Formula  Symmetry  Case  Theory  Remark  Volume [Å³ per atom]
Mg8Al  I4/mmm  -  r2SCAN  -  21.8
NbMn8Fe3  P3m1  -  r2SCAN  doubtful: it relaxed to a cell whose proportions differ from the given one's by over 8%  13.7
GaAl4As5  I-4m2  +2% uniaxial strain along [110]  r2SCAN  -  23.0
MoReS2Te2  Imm2  +1.6% biaxial strain in the (001) plane  r2SCAN  -  22.4